Computed values

With B3LYP-D4/C-PCM, we obtain for TS3, aqueous H$_2$O$_2$ attack on the Y-O bond of YF$_2$(H$_2$O)-OY(OH)$_2$(H$_2$O) (Y$_2$O$_3$ cluster), O-O bond of H$_2$O$_2$ retained (3 further explicit waters, etchant at 1 mol/L, a path on which the metal first binds the new group; at this point: H transfer) a Y-O distance (bond to the leaving group) of 2.321 Å and a magnitude of the imaginary frequency of 676 cm-1.